Computed values

crystal; space group; case; functional; result; experimental value
TiMo3N4; P-6m2; Bi substituting for Mo (site 2 of 2), 1 in 12; PBEsol; "length of lattice vector a 2.859 Å; cell parameter along the c axis 11.40 Å; average nearest-neighbor distance at the 6-coordinate dopant site 2.407 Å; relative change in volume per atom 3.877 %"; -
hexagonal CdPbTe2; P63mc; -; rVV10; "length of lattice vector a 4.555 Å; cell parameter along the c axis 16.71 Å; density ρ 6.358 g/cm³; mean nearest-neighbor separation 2.932 Å; average spacing between adjacent layers 8.357 Å"; -
rhombohedral Ca2N; R-3m; C_N, doped with 14.3% carbon; r²SCAN; "length of lattice vector a 3.642 Å; cell parameter along the c axis 19.48 Å; average nearest-neighbor distance at the 6-coordinate dopant site 2.483 Å; relative change in volume per atom 3.103 %"; -
trigonal Pt5S2Se8; P-3m1; Bi_Se (site 2 of 4), 1 out of 32; PBE+D3(BJ); "length of lattice vector a 3.740 Å; cell parameter along the c axis 24.06 Å; average nearest-neighbor distance at the 3-coordinate dopant site 2.725 Å; relative change in volume per atom 1.224 %"; -
GaAl2AsSb2; Cm; -; r²SCAN; "length of lattice vector a 7.352 Å; b-axis lattice constant 12.74 Å; cell parameter along the c axis 4.255 Å"; -
monoclinic In2SeS; Pm; Sb_S (site 2 of 2), 1 out of 8; r2SCAN+D3(BJ); "length of lattice vector a 6.920 Å; b-axis lattice constant 3.995 Å; cell parameter along the c axis 8.584 Å; average nearest-neighbor distance at the 3-coordinate dopant site 2.761 Å; relative change in volume per atom 1.559 %"; -
Ba2ZrTiO6; Fm-3m; -; r²SCAN; length of lattice vector a 8.191 Å; -
monoclinic SnSi4Ge5; Cm; As_Ge (site 5 of 5), 1 out of 15; PBEsol; "length of lattice vector a 13.21 Å; b-axis lattice constant 4.023 Å; cell parameter along the c axis 9.773 Å; average nearest-neighbor distance at the 4-coordinate dopant site 2.502 Å; relative change in volume per atom -0.086 %"; -
hexagonal MoTaSe4; P-6m2; As_Se (next to 3 Mo), 1 out of 16; PBE+D3(BJ); "length of lattice vector a 3.370 Å; cell parameter along the c axis 12.17 Å; average nearest-neighbor distance at the 3-coordinate dopant site 2.543 Å; relative change in volume per atom -1.865 %"; -
monoclinic TiZr2HfN4; P2/m; biaxially strained by +1.2% in the (001) plane, i.e. {0001} in hexagonal notation; PBEsol; "length of lattice vector a 5.436 Å; b-axis lattice constant 3.195 Å; cell parameter along the c axis 5.515 Å"; -
hexagonal Ni3N; -; -; PBE; "length of lattice vector a 4.612 Å; cell parameter along the c axis 4.299 Å; density ρ 7.969 g/cm³; mean nearest-neighbor separation 1.882 Å; minimum interatomic distance 1.882 Å"; "a = 4.63, c = 4.31 Å; Ni3N (hexagonal, P6322): density 7.66 g/cm³"
beta-Si3N4; P63/m; Ga substituting for Si, 1 in 12; PBEsol; "length of lattice vector a 7.700 Å; cell parameter along the c axis 2.929 Å; average nearest-neighbor distance at the 4-coordinate dopant site 1.871 Å; relative change in volume per atom 2.195 %"; -